Computed values

* AlB₂ [No. 191], [112̄0] axis strained uniaxially by -1.2%: PBEsol average volume per atom 8.4 Å³/atom
* delta-GaSe, [11̄00] axis strained uniaxially by +1%: PET-OMat-S+D3(BJ) (machine-learned potential) (remark: without LO-TO splitting) ω_max(Γ) 298 cm⁻¹; vs measured: unstrained GaSe (ε, P-6m2): highest zone-centre phonon 308 cm⁻¹ (298 K, A1' mode, Raman)